Measurements on BN (c-BN (cubic)) find a formation enthalpy of -266.8 kJ/mol (298 K, fluorine bomb calorimetry).
Q: What does DFT-LDA give for BN (#225)?
A: The heat of formation is 0.10 eV atom⁻¹.

Task: estimate the GGA-PBE result for LiNOSi (#29).
Answer: average volume per atom 10.0 Å3/atom

Q: What does GFN1-xTB (tight binding) give for AsIn2P (#31)?
A: The average volume per atom is 27.2 Å3/atom.

Q: What does optB88-vdW give for WMoS3Se (P3m1) (+1% biaxial strain in the (0001) plane)?
A: The computed band gap is 0.76 eV.

Task: estimate the AM05 result for In3PSb2 (#156).
Answer: DOS near E_F (about ±0.2 eV) 0.047 states/eV per atom

Task: estimate the GGA-PBEsol result for CaO4S (#216) (P = 2 GPa) (remark: doubtful).
Answer: reciprocal of the direction-averaged inverse hole effective mass 3.613 m0

Q: What does HSE06@PBE give for GaIn3Se2Te2 (#156) (+2.4% equibiaxial strain in (0001), other strain components zero) (remark: doubtful: a single step from semilocal orbitals may not be sound here)?
A: The computed band gap is 0.39 eV.

Q: What does PBE+D3(BJ) give for zirconium tin selenide (ZrSnSe4) (#10) (remark: without LO-TO splitting)?
A: The top zone-centre optical mode is 244 cm⁻¹.

Task: estimate the GGA-PBEsol result for intermetallic Nb3Mo3Al2 (#25) (+1.6% axial strain in the [100] direction).
Answer: DOS near E_F (about ±0.2 eV) 0.918 states/eV per atom, strain energy 3.477 meV per atom and uniaxial stress (tension positive) 4.467 GPa

Q: What does GGA-PBEsol give for Cu2ScAlO4 (P-3m1) (remark: without LO-TO splitting)?
A: The top zone-centre optical mode is 760 cm⁻¹.

Task: estimate the GGA-PBE result for CsCl-type RuSi (#221).
Answer: G_H 108.5 GPa, Hill-averaged Young's modulus 285.4 GPa, C11 506.1 GPa, C12 134.4 GPa, C44 74.44 GPa and isotropic Poisson ratio (VRH) 0.316

Task: estimate the GGA-PBEsol result for silver zinc gallium oxide (AgZn2GaO4) (#10).
Answer: distance from gallium to the closest atom in its first coordination shell 1.981 Å and distance from gallium to the furthest atom in its first coordination sphere 2.041 Å